Simulation summary

[r²SCAN+U] triclinic Ag1 As1 Ni1 O5 in P1̄: second-order elastic constant C44 = 39.5 GPa, second-order elastic constant C55 = 52.9 GPa, second-order elastic constant C66 = 57.6 GPa, second-order elastic constant C14 = 13.8 GPa, second-order elastic constant C15 = 24.4 GPa, second-order elastic constant C16 = -8.8 GPa